Calculated properties

| compound | case | functional | remark | energy change for transferring the O from this site into the electrode in place of an inner N, which shifts towards or into the interface (negative when favourable) [eV] |
|---|---|---|---|---|
| V_O in a TiN(001)/a-Al2O3/TiN(001) stack | N = 8.6×10¹³ cm⁻², a-Al2O3 site coordinated to 3 Al, 5.3 Å from the electrode's outermost plane at interface 2 | hybrid DFT (HSE06) | one site in one model; not checked against measurements | 5.52 |